We ran r²SCAN with half a core hole on an O atom (neighbours Zn at 1.92 Å (which has 4 O), In at 2.05 Å (5 O), In at 2.12 Å (5 O); 2.5 Å from the defect) at an O vacancy (charge +2; the missing O was bonded to 3 In and 1 Zn; nearest metals In at 2.3 Å, In at 2.5 Å, In at 2.6 Å, In at 2.8 Å and Zn at 2.9 Å) in In-Zn-O in the amorphous phase (In:Zn at. ratio 2:1) (1 eV smearing, energy calibration from the experimental ZnO peak position) (remark: not checked against measurements; a learned potential made the glass; includes a lasting rearrangement of the glass) and found that its peak cross-section of the O K-edge absorption (1st of 5 peaks) is 0.83 Mb, its peak cross-section of the O K-edge absorption (2nd of 5 peaks) is 0.88 Mb, its peak cross-section of the O K-edge absorption (3rd of 5 peaks) is 0.81 Mb, its peak cross-section of the O K-edge absorption (4th of 5 peaks) is 0.66 Mb and its peak cross-section of the O K-edge absorption (5th of 5 peaks) is 0.48 Mb.

When Os replacing Ga (Os_Ga) in gallium nitride (charge 0, spin 1/2, about Cs symmetry, nucleus: Ga with 4 N at 1.94 to 1.97 Å, 3.32 Å from the atom with the most spin, mean of 2 alike) is calculated with r²SCAN on HSE06 geometries (remark: the isotropic part lacks core polarization; in a test radical the isotropic part was over 25% off the all-electron value), the isotropic ⁶⁹Ga hyperfine coupling a is 54.7 MHz and the axial ⁶⁹Ga hyperfine coupling b (A∥ = a + 2b) is 2.34 MHz.

When a W atom (in Cl4W; bonded to 4 Cl, and to 3 Rh of the surface) of the adsorbed product of the step WCl5 → WCl4* + Cl* on pristine rhodium (111) substrate (adsorbed at an areal density of 1.01/nm²) is calculated with r²SCAN on r²SCAN+rVV10 geometries (remark: the product may have lower forms), the Bader charge of W (ground state) is 1.72 e, the Bader charge of W (with the core hole, counting its charge) is 1.25 e and the adsorbate's gain of Bader electrons with the core hole (which overstates the charge transfer) is 1.28.

We ran harmonic transition-state theory on optB88-vdW//rev-vdW-DF2 on RhCl(CO)2* dissociating into RhCl(CO)* and CO* on Si-terminated RhSi (MnP type) (011) (indexed with b < a < c) precovered with 12.6 Si per square nanometre (periodic surface cell of 1.58 square nanometres) (remark: the same calculation in rev-vdW-DF2 missed its lab check on clean surfaces' barriers; the surface itself rearranges; an adsorbed state may be short-lived; it may split as it lands; the search may have missed a lower arrangement of the layer; only an estimate, as no saddle converged; may be too fast, as any rise to the separated fragments isn't counted) and found that its log10 of the forward rate constant in s⁻¹ (200 °C) is 3.3, its log10 of the forward rate constant in s⁻¹ (300 °C) is 5.1 and its log10 of the forward rate constant in s⁻¹ (400 °C) is 6.4.